Relaxed structures from a DFT study of the aqueous oxidation of the Si-Ge bond of SiH3-GeH3 (a cluster model of SiGe) by H2O2 with F⁻; 3 further explicit waters, its parts already together, multistep oxidation

They can include metastable forms and fragments. Learned potentials proposed many of the starting structures.

The reactants' complex (1 F, 1 Ge, 14 H, 5 O and 1 Si atoms, charge -1, singlet), relaxed in B3LYP-D4 in a continuum of water:
22
pbc="F F F"
Si 1.637 0.606 1.836
Ge -0.611 1.383 2.047
O -0.492 1.701 -2.458
O 0.712 1.612 -1.664
F -0.472 -2.079 -1.161
O -2.082 -0.079 -1.254
O -0.367 -2.613 1.39
O 1.512 -0.878 -2.248
H 1.986 -0.244 3.005
H 2.567 1.766 1.812
H 1.832 -0.186 0.599
H -0.817 2.031 3.434
H -0.95 2.435 0.973
H -1.622 0.224 1.918
H -1.122 1.09 -1.975
H 1.073 0.713 -1.915
H -2.298 0.148 -0.337
H -1.481 -0.882 -1.191
H -0.838 -1.88 1.813
H -0.4 -2.402 0.417
H 1.482 -1.07 -3.197
H 0.75 -1.396 -1.846

The products' complex (1 F, 1 Ge, 14 H, 5 O and 1 Si atoms, charge -1, singlet), relaxed in B3LYP-D4 in a continuum of water:
22
pbc="F F F"
Si -0.881 0.68 -2.936
Ge 0.386 2.025 -0.347
O -1.55 -1.095 0.457
O -0.229 0.659 -1.416
F 0.527 -2.521 1.163
O 1.639 -1.54 -1.007
O -1.2 0.383 2.825
O 1.342 -0.848 2.945
H -1.112 -0.727 -3.336
H 0.05 1.332 -3.891
H -2.168 1.422 -2.943
H 1.159 2.969 -1.28
H -0.862 2.679 0.259
H 1.27 1.317 0.68
H -0.793 -1.687 0.72
H 1.045 -0.788 -1.188
H 1.255 -1.949 -0.187
H -1.451 -0.064 1.986
H -0.291 0.041 2.978
H -1.164 -0.511 -0.224
H 1.064 -1.515 2.248
H 1.964 -0.26 2.492

An intermediate (1 F, 1 Ge, 14 H, 5 O and 1 Si atoms, charge -1, singlet), relaxed in B3LYP-D4 in a continuum of water:
22
pbc="F F F"
Si -0.713 -1.593 -0.04
Ge -2.086 -3.689 0.279
O 0.212 0.076 -0.169
O 1.373 -0.027 -1.044
F 0.726 3.903 -1.022
O -0.984 2.217 -1.027
O 2.683 2.178 -0.038
O 1.235 1.132 2.122
H 0.514 -2.234 0.51
H -0.89 -1.623 -1.519
H -1.624 -0.787 0.827
H -2.245 -4.214 1.751
H -3.583 -3.634 -0.193
H -1.573 -4.978 -0.459
H -0.563 1.352 -0.704
H 1.915 0.749 -0.743
H -0.02 3.186 -1.045
H -1.304 2.042 -1.926
H 2.311 1.959 0.845
H 2.096 2.883 -0.38
H 0.813 0.659 1.359
H 1.707 0.444 2.616
